According to RPA@r2SCAN, TaV7 (I4/mmm) (remark: doubtful: it includes the strain energy of another functional's geometry) has a formation energy from the elements of 0.02 eV atom⁻¹.